{"formula": "hexagonal V₃SiS₆", "sg": "P6₃/mcm, No. 193", "xc": "r2SCAN", "separation of the two highest valence bands in the VBM spin channel [eV]": 0.00}
{"formula": "monoclinic HfCrCuS₄", "sg": "Cm, No. 8", "xc": "r2SCAN", "separation of the two highest valence bands in the VBM spin channel [eV]": 0.00}